Relaxed structures from a DFT study of Sc on Al's site in Al7BN8 (Cm)

They can include metastable forms and reference structures, such as a clean host or a free molecule. Learned potentials proposed many of the starting structures, and made any amorphous part.

A periodic cell (Al41B6N48Sc, charge -2), relaxed in DD-RSH-CAM with forces of up to 0.20 eV/Å left:
96
Lattice="9.7657 0 0.0055 4.8829 -9.1373 0.0027 -0.0177 0 -10.5579" pbc="T T T"
Al 4.867 -9.136 -10.552
Al 5.007 -6.085 -10.543
Al 9.718 -6.054 -10.522
N 12.884 -6.093 -10.528
Al 4.898 -3.062 -10.543
N 8.018 -3.067 -10.51
Al 9.89 -3.045 -10.523
Al 5.038 -0.029 -10.545
Al 2.506 -1.515 -9.652
N 5.411 -7.639 -9.632
N 10.348 -7.609 -9.636
Al 12.254 -7.585 -9.628
Sc 7.5 -7.532 -9.56
Al 2.501 -4.604 -9.632
N 5.515 -4.555 -9.633
Al 7.45 -4.64 -9.568
N 10.406 -4.564 -9.632
N 5.51 -1.563 -9.623
Al 7.384 -1.576 -9.623
N 10.384 -1.494 -9.633
Al 5.005 -4.569 -7.85
Al 9.741 -4.615 -7.879
Al 4.966 -7.606 -7.838
Al 9.773 -7.568 -7.83
N 12.805 -7.469 -7.774
N 3.069 -4.714 -7.791
N 7.924 -1.566 -7.789
Al 9.838 -1.551 -7.845
N 3.035 -1.469 -7.799
Al 4.942 -1.49 -7.848
N 7.861 -4.207 -7.687
N 7.908 -7.942 -7.554
Al 7.474 -6.074 -7.139
N 10.422 -9.114 -6.983
Al 12.254 -9.099 -6.963
N 5.585 -6.091 -7.005
N 10.638 -6.081 -6.986
B 12.237 -6.089 -6.991
Al 2.488 -3.09 -6.986
N 10.415 -3.081 -6.999
N 5.683 -2.995 -6.991
B 7.335 -2.964 -6.969
N 0.803 -0.036 -6.985
B 2.457 -0.051 -6.926
N 12.78 -6.093 -5.381
N 7.862 -2.984 -5.365
Al 9.754 -9.135 -5.271
Al 4.915 -6.09 -5.298
N 8.027 -6.074 -5.312
Al 9.897 -6.086 -5.262
N 3.123 -3.063 -5.251
Al 9.757 -3.052 -5.285
Al 4.999 -3.028 -5.256
N 2.975 -0.072 -5.324
N 12.894 -9.124 -5.229
Al 0.122 -0.013 -5.246
N 5.507 -7.593 -4.371
Al 7.393 -7.582 -4.422
N 10.388 -7.631 -4.353
Al 12.268 -7.634 -4.354
Al 2.504 -4.551 -4.366
N 5.499 -4.58 -4.376
Al 7.382 -4.58 -4.434
N 10.393 -4.545 -4.354
Al 2.483 -1.593 -4.34
N 10.368 -1.562 -4.337
N 5.495 -1.492 -4.34
Al 7.375 -1.472 -4.336
Al 4.977 -7.623 -2.59
Al 9.842 -7.596 -2.574
N 7.931 -7.508 -2.587
N 7.925 -4.651 -2.617
Al 4.967 -4.552 -2.595
Al 9.84 -4.585 -2.581
Al 4.96 -1.539 -2.567
Al 9.846 -1.516 -2.561
N 12.821 -7.742 -2.511
N 3.05 -4.448 -2.521
N 3.04 -1.688 -2.518
N 7.93 -1.389 -2.493
N 5.696 -6.081 -1.772
B 7.361 -6.042 -1.796
N 5.559 -9.135 -1.715
N 10.438 -6.089 -1.706
Al 12.271 -6.093 -1.69
B 2.475 -3.056 -1.712
Al 7.402 -3.067 -1.683
N 10.6 -3.05 -1.725
N 5.56 -3.049 -1.712
Al 2.522 -0.007 -1.725
N 5.729 -0.001 -1.745
B 7.353 -0.011 -1.711
N 7.885 -5.976 -0.381
N 3.011 -3.073 -0.128
N 7.865 -0.011 -0.122
N 3.208 -0.097 -0.041

A periodic cell (Al41B6N48Sc, charge -3, net moment 1 μB), relaxed in DD-RSH-CAM with forces of up to 0.43 eV/Å left:
96
Lattice="9.7657 0 0.0055 4.8829 -9.1373 0.0027 -0.0177 0 -10.5579" pbc="T T T"
Al 9.745 0 -10.551
Al 9.736 -6.053 -10.549
Al 4.897 -3.065 -10.541
N 8.011 -3.07 -10.501
Al 9.882 -3.04 -10.523
Al 5.027 -0.036 -10.542
Al 12.247 -7.586 -9.664
Al 2.5 -4.603 -9.667
N 5.401 -7.636 -9.636
N 10.336 -7.607 -9.644
Sc 7.484 -7.542 -9.573
N 5.516 -4.562 -9.634
Al 7.453 -4.646 -9.559
N 10.401 -4.565 -9.64
N 5.504 -1.566 -9.613
Al 7.38 -1.583 -9.604
Al 2.501 -1.509 -9.633
N 10.377 -1.493 -9.623
Al 4.997 -4.57 -7.853
Al 9.747 -4.603 -7.881
Al 4.955 -7.604 -7.842
Al 9.78 -7.578 -7.832
N 12.798 -7.478 -7.821
N 3.064 -4.702 -7.836
N 7.922 -1.566 -7.768
N 3.033 -1.467 -7.779
Al 4.94 -1.494 -7.838
Al 9.836 -1.545 -7.835
N 7.868 -4.201 -7.677
N 7.914 -7.94 -7.56
Al 7.468 -6.068 -7.129
N 10.426 -9.116 -6.98
Al 12.26 -9.083 -6.954
N 5.58 -6.091 -7.005
N 10.619 -6.08 -7.012
B 12.241 -6.088 -7.029
Al 2.494 -3.104 -6.976
N 10.419 -3.076 -6.995
N 5.683 -2.998 -6.985
B 7.345 -2.964 -6.957
N 0.802 -0.032 -6.981
B 2.469 -0.045 -6.924
N 12.767 -6.091 -5.529
N 7.869 -2.976 -5.359
Al 9.766 -9.13 -5.262
Al 4.889 -6.09 -5.29
N 8.033 -6.074 -5.306
Al 9.911 -6.086 -5.267
Al 9.769 -3.055 -5.275
N 2.982 -0.075 -5.327
N 12.889 -9.096 -5.214
N 3.12 -3.089 -5.235
Al 4.994 -3.032 -5.25
Al 0.117 -0.008 -5.243
N 5.511 -7.596 -4.372
Al 7.396 -7.585 -4.418
N 10.399 -7.628 -4.355
N 5.503 -4.578 -4.376
Al 7.384 -4.577 -4.429
N 10.403 -4.548 -4.354
Al 12.303 -7.555 -4.311
Al 2.537 -4.628 -4.325
Al 2.489 -1.603 -4.334
N 10.371 -1.558 -4.337
N 5.496 -1.493 -4.337
Al 7.38 -1.458 -4.326
Al 4.939 -7.61 -2.594
Al 9.858 -7.602 -2.577
N 7.941 -7.501 -2.588
N 7.933 -4.665 -2.613
Al 4.932 -4.566 -2.598
Al 9.857 -4.58 -2.583
Al 4.956 -1.546 -2.562
Al 9.84 -1.511 -2.558
N 3.03 -4.316 -2.455
N 3.04 -1.647 -2.512
N 7.929 -1.429 -2.486
N 12.799 -7.878 -2.442
N 5.706 -6.082 -1.768
Al 12.308 -6.094 -1.799
B 7.373 -6.042 -1.793
N 5.554 -9.126 -1.716
Al 7.399 -9.126 -1.722
N 10.455 -6.09 -1.722
N 5.557 -3.061 -1.71
Al 7.399 -3.088 -1.681
B 2.485 -3.027 -1.701
N 10.588 -3.031 -1.717
N 5.716 -0.022 -1.734
B 7.36 -0.038 -1.699
N 7.899 -5.979 -0.381
N 3.011 -3.045 -0.104
N 7.861 -0.039 -0.097
Al 5.014 -6.085 0.002
N 12.895 -6.093 -0.019
N 3.198 -0.1 -0.037

A periodic cell (Al41B6N48Sc, charge -4), relaxed in DD-RSH-CAM with forces of up to 0.18 eV/Å left:
96
Lattice="9.7657 0 0.0055 4.8829 -9.1373 0.0027 -0.0177 0 -10.5579" pbc="T T T"
Al 14.612 -9.129 -10.548
Al 4.884 -3.062 -10.54
N 7.992 -3.068 -10.489
Al 9.863 -3.027 -10.518
Al 5.005 -0.035 -10.536
Al 12.238 -7.58 -9.694
Al 2.49 -4.598 -9.696
N 5.387 -7.627 -9.633
N 10.325 -7.603 -9.649
Sc 7.473 -7.517 -9.565
N 5.509 -4.558 -9.629
N 10.387 -4.556 -9.646
N 5.485 -1.563 -9.6
Al 7.362 -1.583 -9.586
Al 2.484 -1.498 -9.613
N 10.36 -1.482 -9.61
Al 7.446 -4.648 -9.55
N 12.783 -7.483 -7.855
N 3.051 -4.684 -7.87
Al 4.982 -4.567 -7.85
Al 9.736 -4.596 -7.884
Al 4.94 -7.592 -7.838
Al 9.769 -7.573 -7.837
N 7.908 -1.56 -7.751
N 3.019 -1.459 -7.759
Al 4.928 -1.488 -7.825
Al 9.822 -1.537 -7.823
N 7.86 -4.192 -7.668
N 7.907 -7.936 -7.548
Al 7.454 -6.06 -7.121
B 12.234 -6.083 -7.066
N 10.417 -9.106 -6.976
N 5.565 -6.083 -6.992
N 10.596 -6.073 -7.031
Al 2.486 -3.112 -6.961
N 10.41 -3.072 -6.993
N 5.67 -2.992 -6.979
N 0.79 -0.024 -6.977
Al 12.252 -9.062 -6.939
B 7.341 -2.954 -6.943
B 2.466 -0.047 -6.911
N 12.743 -6.085 -5.622
N 7.868 -2.964 -5.353
Al 9.769 -9.119 -5.25
Al 4.848 -6.083 -5.262
N 8.034 -6.068 -5.304
Al 9.919 -6.079 -5.266
Al 9.772 -3.052 -5.265
N 2.983 -0.072 -5.32
Al 4.989 -9.135 -5.232
N 12.881 -9.067 -5.197
N 3.113 -3.105 -5.218
Al 4.984 -3.03 -5.24
N 5.515 -7.597 -4.37
Al 7.392 -7.576 -4.41
N 10.399 -7.618 -4.352
N 5.507 -4.565 -4.376
Al 7.381 -4.571 -4.421
N 10.405 -4.544 -4.352
Al 12.329 -7.471 -4.264
Al 2.564 -4.699 -4.278
Al 2.481 -1.608 -4.326
N 5.487 -1.488 -4.329
N 10.362 -1.55 -4.33
Al 7.373 -1.44 -4.317
Al 4.877 -7.573 -2.604
Al 9.869 -7.599 -2.574
N 7.944 -7.489 -2.58
N 7.938 -4.661 -2.609
Al 4.873 -4.593 -2.608
Al 9.867 -4.567 -2.58
Al 4.937 -1.552 -2.554
Al 9.821 -1.492 -2.551
N 3.024 -1.605 -2.504
N 7.913 -1.458 -2.477
N 12.759 -7.961 -2.395
N 2.993 -4.221 -2.409
Al 12.335 -6.087 -1.898
N 5.718 -6.077 -1.759
B 7.373 -6.04 -1.796
N 5.533 -9.1 -1.716
Al 7.379 -9.097 -1.718
N 10.462 -6.082 -1.728
N 5.536 -3.075 -1.711
Al 7.379 -3.103 -1.677
B 2.471 -2.983 -1.684
N 10.564 -3.001 -1.703
B 7.344 -0.069 -1.682
N 5.69 -0.038 -1.719
N 7.906 -5.966 -0.383
N 12.889 -6.087 -0.055
N 2.998 -3.014 -0.079
N 7.847 -0.058 -0.074
Al 5.004 -6.077 -0.004
Al 9.759 -6.049 -0.006
N 3.175 -0.091 -0.025

A periodic cell (Al41B6N48Sc, charge +1, net moment 1 μB), relaxed in DD-RSH-CAM with forces of up to 0.11 eV/Å left:
96
Lattice="9.7657 0 0.0055 4.8829 -9.1373 0.0027 -0.0177 0 -10.5579" pbc="T T T"
Al 4.957 -6.088 -10.547
N 12.848 -6.099 -10.535
N 8.016 -3.034 -10.534
Al 9.898 -3.037 -10.535
N 5.446 -7.624 -9.639
Sc 7.506 -7.61 -9.607
N 10.278 -7.59 -9.626
Al 12.235 -7.589 -9.631
Al 2.495 -4.6 -9.635
N 5.47 -4.554 -9.631
N 10.378 -4.582 -9.628
Al 7.321 -4.432 -9.589
N 5.502 -1.567 -9.628
Al 2.483 -1.53 -9.643
Al 7.375 -1.543 -9.632
N 10.367 -1.492 -9.631
Al 4.952 -1.525 -7.851
Al 4.935 -7.61 -7.846
Al 9.865 -7.642 -7.788
N 12.776 -7.499 -7.792
N 3.031 -4.712 -7.794
Al 4.943 -4.594 -7.839
Al 9.84 -4.568 -7.847
N 7.921 -4.477 -7.798
N 7.921 -1.666 -7.792
Al 9.847 -1.541 -7.845
N 3.038 -1.411 -7.797
N 7.954 -7.788 -7.631
N 5.538 -6.104 -6.986
N 10.592 -6.093 -6.999
B 12.214 -6.096 -6.982
Al 2.496 -3.056 -6.98
N 5.711 -3.057 -7.012
N 10.424 -3.057 -6.994
B 7.325 -3.03 -6.976
N 0.824 -0.004 -7.005
N 5.553 -0.029 -6.978
Al 7.385 -0.019 -6.966
Al 7.374 -6.1 -6.929
B 2.461 -0.006 -6.937
N 12.742 -6.103 -5.398
N 7.86 -3.047 -5.408
N 2.975 -0.034 -5.361
Al 4.872 -6.103 -5.271
N 3.135 -3.06 -5.262
Al 5.008 -3.052 -5.256
Al 9.761 -3.051 -5.281
Al 0.131 -0.011 -5.252
Al 4.875 -0.021 -5.266
N 8.018 -6.092 -5.223
Al 9.895 -6.096 -5.241
N 8.021 -0.008 -5.249
N 10.374 -7.651 -4.357
Al 12.257 -7.659 -4.368
N 5.497 -7.598 -4.355
Al 7.374 -7.596 -4.364
N 5.492 -4.599 -4.359
Al 7.365 -4.594 -4.387
Al 2.496 -4.545 -4.378
N 10.381 -4.545 -4.36
Al 2.484 -1.587 -4.363
N 10.37 -1.562 -4.35
N 5.5 -1.514 -4.352
Al 7.377 -1.492 -4.364
Al 4.959 -7.64 -2.585
Al 9.844 -7.611 -2.584
Al 9.858 -4.573 -2.592
Al 4.953 -4.55 -2.587
Al 4.955 -1.546 -2.583
Al 9.839 -1.516 -2.576
N 12.808 -7.754 -2.519
N 7.916 -7.482 -2.512
N 7.925 -4.68 -2.54
N 3.042 -4.447 -2.527
N 3.036 -1.68 -2.531
N 7.922 -1.396 -2.514
B 7.323 -6.06 -1.829
N 5.709 -6.09 -1.746
N 10.45 -6.093 -1.747
Al 12.286 -6.098 -1.724
B 2.46 -3.057 -1.729
N 10.595 -3.051 -1.732
N 5.547 -3.05 -1.71
Al 7.381 -3.032 -1.699
N 0.663 -0.007 -1.715
Al 2.498 -0.036 -1.728
N 5.718 -0.004 -1.748
B 7.34 -0.004 -1.733
N 7.942 -5.86 -0.325
N 12.73 -9.134 -0.116
N 2.984 -3.072 -0.126
Al 14.641 -9.136 0.004
Al 9.903 -6.058 -0.027
Al 4.876 -3.048 -0.003
N 3.184 -0.104 -0.032
Al 5.051 -0.045 0

A periodic cell (Al41B6N48Sc, charge +4), relaxed in DD-RSH-CAM with forces of up to 0.17 eV/Å left:
96
Lattice="9.7657 0 0.0055 4.8829 -9.1373 0.0027 -0.0177 0 -10.5579" pbc="T T T"
Al 9.98 -6.158 -10.496
N 8.013 -3.08 -10.541
N 3.144 -0.085 -10.53
Al 2.523 -1.693 -9.805
N 10.544 -7.673 -9.695
Al 12.386 -7.645 -9.723
Al 2.521 -4.661 -9.655
Al 7.344 -1.551 -9.674
N 5.346 -7.692 -9.591
N 5.527 -4.593 -9.646
N 10.391 -4.588 -9.61
N 5.457 -1.592 -9.641
N 10.432 -1.488 -9.648
N 8.284 -6.096 -9.502
Al 7.341 -4.365 -9.446
Sc 7.105 -8.456 -8.935
N 8.288 -6.72 -8.408
Al 10.211 -7.518 -7.932
Al 4.935 -4.542 -7.868
Al 4.964 -1.482 -7.86
Al 9.793 -1.542 -7.895
Al 4.786 -7.518 -7.817
N 12.701 -7.46 -7.781
N 3.045 -4.683 -7.812
Al 9.843 -4.474 -7.829
N 7.898 -1.566 -7.821
N 2.988 -1.319 -7.778
N 7.909 -4.191 -7.686
N 5.779 -9.133 -7.036
N 10.36 -9.075 -7.018
Al 12.221 -9.131 -6.962
N 5.537 -6.074 -7.017
N 10.607 -5.989 -6.995
B 12.216 -6.027 -6.963
Al 7.329 -5.783 -6.961
Al 2.482 -3.096 -6.962
N 5.675 -3.001 -7.012
N 10.43 -2.98 -6.981
B 7.336 -2.949 -6.955
B 2.303 -0.462 -6.696
N 12.729 -6.079 -5.422
N 7.843 -2.991 -5.384
N 2.938 -0.081 -5.416
N 12.867 -9.13 -5.262
Al 4.855 -6.075 -5.281
N 7.993 -6.101 -5.319
Al 9.872 -6.08 -5.264
N 3.113 -3.053 -5.259
Al 4.991 -3.032 -5.256
Al 9.739 -3.022 -5.266
Al 4.869 -0.009 -5.288
Al 0.069 -0.002 -5.229
Al 7.329 -7.602 -4.462
N 5.471 -7.589 -4.396
N 10.331 -7.634 -4.382
Al 12.221 -7.639 -4.385
N 5.493 -4.59 -4.384
Al 7.364 -4.566 -4.421
Al 2.46 -4.546 -4.385
N 10.342 -4.539 -4.365
N 5.463 -1.488 -4.364
N 10.368 -1.535 -4.357
Al 2.467 -1.63 -4.291
Al 7.342 -1.474 -4.349
Al 4.914 -7.669 -2.62
Al 9.835 -7.612 -2.599
N 7.877 -7.458 -2.587
N 7.881 -4.783 -2.562
Al 9.832 -4.609 -2.589
N 3.013 -4.461 -2.555
Al 4.924 -4.546 -2.619
Al 4.946 -1.552 -2.583
Al 9.822 -1.529 -2.584
N 12.776 -7.76 -2.548
N 3.025 -1.676 -2.495
N 7.905 -1.424 -2.525
B 7.204 -6.121 -2.236
N 5.754 -6.117 -1.808
B 2.451 -3.103 -1.765
N 5.688 -0.014 -1.766
B 7.326 -0.04 -1.754
Al 7.362 -9.136 -1.691
N 10.39 -6.109 -1.698
Al 12.258 -6.113 -1.735
N 5.542 -3.074 -1.736
Al 7.364 -3.076 -1.713
N 10.577 -3.072 -1.745
N 0.655 -0.007 -1.746
N 3.017 -3.175 -0.176
N 7.872 -0.069 -0.184
Al 9.728 -0.049 -0.065
Al 5.06 -6.13 -0.008
N 12.946 -6.112 -0.025
Al 4.912 -3.097 -0.03
Al 9.906 -3.068 0.001
Al 5.05 -0.036 -0.007
